Computed values

Within DFT-HSE06, Cd at the Si position (10-fold site) in pentatantalum trisilicide [Fmmm] (1 of 12 replaced) is found to have a density of states within about 0.4 eV of the Fermi energy of 0.254 states/eV per atom.
Experiment gives undoped InS (orthorhombic, Pnnm) a band gap of 2.07 eV (4.2 K). Ti at the In position in indium monosulfide [Pnnm] (Ti doping level: 25%) was studied in HISS (remark: doubtful), where its theoretical widest DOS gap near the Fermi level EF equals 1.159 eV.
Within HSEsol, Na2AuCoO4 [Amm2] (remark: not the ground state) is found to have a theoretical widest DOS gap near the Fermi level EF of 3.062 eV, a theoretical HOMO-LUMO gap of 3.062 eV and a largest atomic spin magnetic moment of 1.732 μ_B.
A (0 1 0)-oriented surface of K2N2F [C2/m] (5.7 Å thick) was studied in DFT-HSE06 (remark: doubtful: it includes the strain energy of another functional's geometry), where its surface energy equals 0.2 J/m2.